When a (110)-oriented slab of RhCo (thickness ≈ 9 Å, indexed as {100} in the underlying cubic cell, Ni substituted for the outermost Co) is calculated with HISS (remark: doubtful), the density of states within about 0.2 eV of the Fermi level is 0.342 states/eV per atom.

When Ge$_5$Si$_3$C$_2$(100) surface (Imm2, #44) (7.2 Å thick film) is calculated with PBEsol, the density of states within about 0.2 eV of the Fermi level is 0.301 states/eV per atom.

When the (10-11) surface of Co2AuSn4 (R-3m) (10.7 Å film) is calculated with PBEsol, the density of states within about 0.2 eV of the Fermi level is 0.763 states/eV per atom.

When Ti$_3$Nb$_2$Al$_2$(0001) surface (R$\bar{3}$m, #166) (13.3 Å thick film) is calculated with rev-vdW-DF2, the density of states within about 0.2 eV of the Fermi level is 1.201 states/eV per atom.

When the (001) surface of WPd4 (I4/m) (9.6 Å film) is calculated with WC, the density of states within about 0.2 eV of the Fermi level is 0.887 states/eV per atom.

When AuAg$_5$ (P$\bar{6}$2m, #189) is calculated with PBEsol, the density of states within about 0.2 eV of the Fermi level is 0.291 states/eV per atom.

When the (10-10) surface of Ru2Ir (P-3m1) (9.4 Å film) is calculated with v2-sregTM, the density of states within about 0.2 eV of the Fermi level is 1.347 states/eV per atom.

We ran HSE06 on TaMo$_2$(110) surface (P4/mmm, #123) (9.0 Å thick film) (remark: doubtful) and found that its density of states within about 0.2 eV of the Fermi level is 0.559 states/eV per atom.

We ran PBEsol+U on CaPuO$_4$ (R$\bar{3}$m, #166) (remark: doubtful) and found that its density of states within about 0.2 eV of the Fermi level is 0.244 states/eV per atom and its spin polarisation near the Fermi level is 100 %.

We ran SCAN+rVV10 on BaPd$_2$Au(11$\bar{2}$0) surface (R$\bar{3}$m, #166) (9.2 Å thick film) and found that its density of states within about 0.2 eV of the Fermi level is 0.385 states/eV per atom.

We ran r2SCAN on a (100) film of Fe4Ni5 (about 11 Å thick ({110} on the underlying cubic axes)) and found that its density of states within about 0.2 eV of the Fermi level is 0.849 states/eV per atom, its spin polarisation near the Fermi level is -71.18 % and its largest spin moment on one atom is 3.108 μB.

When Ca$_2$PdAl$_3$(10$\bar{1}$0) surface (P6$_3$/mmc, #194) (9.7 Å thick film) is calculated with HSE03, the density of states within about 0.2 eV of the Fermi level is 0.423 states/eV per atom.

When CuGe$_2$P$_3$(010) surface (Imm2, #44) (11.3 Å thick film) is calculated with LDA, the density of states within about 0.2 eV of the Fermi level is 0.160 states/eV per atom.

We ran PBEsol on a (0001) film of Mg4IrCu2 (about 14 Å thick (on the ordered crystal's own axes)) and found that its density of states within about 0.2 eV of the Fermi level is 0.560 states/eV per atom.

We ran SOGGA on a (110)-oriented slab of TiTaWAl (thickness: approx. 12 Å) and found that its density of states within about 0.2 eV of the Fermi level is 0.780 states/eV per atom.

When RuRh(10$\bar{1}$0) surface (P$\bar{3}$m1, #164) (9.3 Å thick film) is calculated with HISS, the density of states within about 0.2 eV of the Fermi level is 0.729 states/eV per atom.

When Y$_2$Rh$_2$Au(100) surface (P4/mbm, #127) (3.6 Å thick film) is calculated with HSE06 (remark: doubtful), the density of states within about 0.2 eV of the Fermi level is 0.388 states/eV per atom.

Experiment gives CoPd3 (phase not stated) an ordered moment of 2 μB (for Co, neutron diffraction). We ran PBEsol on CoPd$_3$ (I4/mmm, #139) and found that its density of states within about 0.2 eV of the Fermi level is 1.115 states/eV per atom, its mean Fermi velocity is 2.990 10⁵ m/s, its spin polarisation near the Fermi level is -60.10 % and its largest spin moment on one atom is 2.092 μB.

We ran r2SCAN on Ti$_3$Ni$_3$GeSi$_2$(10$\bar{1}$0) surface (P$\bar{6}$2m, #189) (21.0 Å thick film) and found that its density of states within about 0.2 eV of the Fermi level is 0.607 states/eV per atom.

We ran MS-PBEl on MoIr2Al (P4/mmm) and found that its density of states within about 0.2 eV of the Fermi level is 0.269 states/eV per atom and its mean Fermi velocity is 7.465 10⁵ m/s.

We ran r²SCAN+SOC on BaBi$_5$ (Immm, #71) and found that its density of states within about 0.2 eV of the Fermi level is 0.551 states/eV per atom.

When the (11-20) surface of SrPtAs (P-6m2) (10.6 Å film) is calculated with r2SCAN, the density of states within about 0.2 eV of the Fermi level is 0.447 states/eV per atom.

When MnRhNiGa (F$\bar{4}$3m, #216) is calculated with HSE06, the density of states within about 0.2 eV of the Fermi level is 0.188 states/eV per atom, the spin polarisation near the Fermi level is 56.34 % and the largest spin moment on one atom is 4.084 μB.

We ran v2-sregTM on Zr$_2$PdGa(110) surface (P4/mmm, #123) (8.5 Å thick film) and found that its density of states within about 0.2 eV of the Fermi level is 1.071 states/eV per atom.

When Ti$_3$In$_2$ (R$\bar{3}$m, #166) is calculated with r²SCAN-L, the density of states within about 0.2 eV of the Fermi level is 0.793 states/eV per atom, the spin polarisation near the Fermi level is -27.92 % and the largest spin moment on one atom is 0.768 μB.

We ran LDA on Mg$_2$PtSn(0001) surface (P6$_3$/mmc, #194) (16.9 Å thick film) (remark: doubtful) and found that its density of states within about 0.2 eV of the Fermi level is 0.310 states/eV per atom.

We ran r2SCAN on a (10$\bar{1}$0)-oriented slab of CuSe$_2$ (copper diselenide) (thickness: approx. 10 Å) and found that its density of states within about 0.2 eV of the Fermi level is 0.531 states/eV per atom.

When La$_2$Y$_2$Ge$_2$O(100) surface (I4/mmm, #139) (6.8 Å thick film) is calculated with r²SCAN+D3(BJ)-ATM, the density of states within about 0.2 eV of the Fermi level is 0.891 states/eV per atom.

We ran HSE06 on Sc$_2$Ni$_6$Si(0001) surface (P$\bar{3}$m1, #164) (21.2 Å thick film) and found that its density of states within about 0.2 eV of the Fermi level is 0.299 states/eV per atom.

We ran r2SCAN on Ru$_2$Co (P$\bar{6}$m2, #187) and found that its density of states within about 0.2 eV of the Fermi level is 0.920 states/eV per atom, its spin polarisation near the Fermi level is -12.01 % and its largest spin moment on one atom is 1.735 μB.

We ran PBEsol on the (100) surface of CoPd5 (Cmmm) (7.6 Å film) and found that its density of states within about 0.2 eV of the Fermi level is 1.556 states/eV per atom and its largest spin moment on one atom is 2.232 μB.

We ran r²SCAN+D3(BJ)-ATM on BaCuGa$_2$(001) surface (Cmcm, #63) (14.2 Å thick film) (remark: doubtful) and found that its density of states within about 0.2 eV of the Fermi level is 0.443 states/eV per atom.